Computed values

| crystal | symmetry | case | functional | energy change on hydrolysis to give AsH<sub>3</sub> [eV per H₂O] |
|---|---|---|---|---|
| RbZrTi4NbSi10As2 | Imm2 | anion: As | r2SCAN | -1.33 |